DFT results

We ran ωB97M-V/SMD//B3LYP-D4 on the fifth intermediate in the aqueous cleavage of the Si-N bond of SiF3-N(SiH3)2 (a cluster model of silicon nitride) by NH2O⁻ (3 further explicit waters, etchant at 1 mol/L, associative path; at this point: adduct) and found that its Si-N Wiberg bond order (bond to the leaving group) is 0.34, its intrinsic atomic orbital charge on the central Si is 1.92 e and its intrinsic atomic orbital charge on the leaving N is -1.10 e.
When a surface Ti atom (bonded to 8 Si, and to N of the adsorbate; 0.1 Å above the adsorbate-free surface's top heavy atom; one of 2 alike) beside intact adsorbed Hf(NMe2)4 on bare C54-phase TiSi2(001) (surface coverage 0.64 nm⁻²) is calculated with PBEsol ΔSCF on r2SCAN+rVV10 geometries (remark: its lab check passed, but had no case like this; the thin slab distorts; the surface is metastable, as it has a lower form; its calibration, in a metal, may not carry over), the core-level Ti 2p3/2 binding energy (from the Fermi level, calibrated to one measured line) is 454.13 eV.
We ran r2SCAN meta-GGA on iridium on a niobium site at a coherent twin boundary (CTB) on (112) in columbium in Im-3m, cubic (with an in-plane translation away from the ideal structure) (remark: not checked against measurements) and found that its segregation energy (on the site nearest the fault plane, negative if bound) is 0.168 eV and its segregation energy (on the lowest site near the fault, negative if bound) is 0.116 eV.
We ran r2SCAN meta-GGA on an In atom (bonded to 5 O; to 6 O without the defect; 3.68 Å from the defect) at interstitial H (charge +1; as a hydroxyl; nearest metals Ga at 2.5 Å, In at 2.7 Å, Zn at 3.0 Å, In at 3.2 Å and Ga at 3.6 Å) in amorphous InGaZnO4 (cooled at 270 K/ps) (remark: such values missed their lab check, which had only other elements; a learned potential made the glass; the sign means little, as η is near 1) and found that its quadrupole coupling C_Q of ¹¹⁵In is 191 MHz and its field-gradient asymmetry η is 0.92.
We ran binary-encounter-Bethe (BEB) theory on Hartree-Fock orbitals with an ωB97M-V threshold on gaseous FeF2(CO) (name: carbonyldifluoroiron) (remark: not checked against measurements; Hartree-Fock's electronic state may differ from DFT's) and found that its total electron-impact ionization cross section at 100 eV is 7.16 Å², its total electron-impact ionization cross section at 200 eV is 6.75 Å², its total electron-impact ionization cross section at 500 eV is 4.60 Å² and its total electron-impact ionization cross section at 1000 eV is 2.98 Å².
When the Pd_Si defect in beta-trisilicon tetranitride in P6_3/m, hexagonal is calculated with HSE06 hybrid DFT (remark: less sure for a partly filled d or f shell; the host's gap may be too narrow), the transition level above valence band (-2/-3) is 3.97 eV, the transition level below conduction band (-2/-3) is 1.79 eV, the transition level above valence band (-3/-4) is 4.57 eV and the transition level below conduction band (-3/-4) is 1.20 eV.
We ran ωB97M-V//ωB97X-D3(BJ) on gaseous TeMe2 (name: dimethyltellurium) and found that its change in the cation's energy on relaxing from the neutral's geometry is -0.02 eV.
We ran ωB97M-V//ωB97X-D3(BJ) on the dissociation of MoF2Cl⁻ into MoF2 and Cl⁻ in the gas phase (remark: not checked against measurements) and found that its dissociation energy at 0 K is 2.27 eV.